Q: What does PET-OMat-S (machine-learned potential) give for a gold-on-copper substitution (Au_Cu) in AgCuF6 (space group #148) (1 in every 4 substituted)?
A: The ΔE_sub is 0.7 eV.